Computed values

Task: estimate the DFT-PBEsol result for Fe4CoNiPt2 in #47 (SL with (m, n) = (1, 1)).
Answer: mean distance from Ni to its 12 nearest neighbours 2.556 Å

Q: What does DFT-PBEsol give for Co6NiPd in #31 (SL with (m, n) = (2, 2))?
A: The mean distance from Ni to its 12 nearest neighbours is 2.472 Å.

Task: estimate the DFT-PBEsol result for AgCuNiSn in #6.
Answer: mean distance from Ni to its 12 nearest neighbours 2.752 Å